rock-salt TaC | r2SCAN meta-GGA | root-mean-square Fermi velocity 10.10 10⁵ m/s